Simulation summary

MgZn2O3 (space group P3m1), Cu substituting for Mg (site 2 of 2), 1 in 6
functional: PBE+U
total magnetization of the cell: 1 μ_B
maximum local spin moment: 0.723 μ_B

quartz (silica) (space group P3221, No. 154), (0001) facet, slab thickness = 14.7 Å
functional: DFT-PBE
surface energy: 2.17 J/m2
experiment: SiO2 (quartz, P3121): mean surface energy = 0.78 J/m² (powder)

3C-silicon carbide, neutral lithium at an interstitial site (Li_{i}), 54-atom supercell
functional: DFT-PBE
maximum change in position of a host atom: 0.080 angstrom

BaTi2As2O (space group P4/mmm, No. 123), neutral antisite titanium on the arsenic sublattice (Ti_{As}), 24-atom supercell
functional: DFT-PBEsol
mean density of states in a window of roughly ±0.4 eV centred on EF: 0.763 states/eV per atom

Cs4CdPb3Br12 (space group Im-3m, No. 229)
functional: DFT-PBEsol
V/N: 38.5 Å³/atom

Te6O11Br2 (space group Cmcm, No. 63), tellurium-site aluminum (Al_{Te}) (3-fold site), 1 in every 12 substituted
functional: r2SCAN+rVV10
calculated widest gap in the density of states around EF: 2.935 eV
calculated HOMO-LUMO gap: 0.069 eV

ordered WGe0.5Si1.5 (space group Cmmm, No. 65), (010) facet, slab thickness = 11.9 Å
functional: DFT (LDA)
E_vac − EF: 4.53 eV

BaCa (space group Pm-3m)
functional: DFT-PBEsol
V/N: 49.5 Å³/atom